DFT results

r2SCAN meta-GGA run on orthorhombic CsTlTiO3 in Cmcm, orthorhombic finished: energy separation between the two highest valence bands = 0.00 eV
r2SCAN+rVV10 run on Rb3NaSe2 in Ibam finished: energy separation between the two highest valence bands = 0.00 eV